Q: What does TPSS give for the (100) surface of B2NP (P-4m2) (13.0 Å film)?
A: The conduction band minimum below the vacuum level is 4.69 eV.

Task: estimate the HSE06 result for a monoclinic CuScSSe(1 0 0) slab (C2/m, No. 12) (12.4 Å thick).
Answer: conduction band minimum below the vacuum level 3.50 eV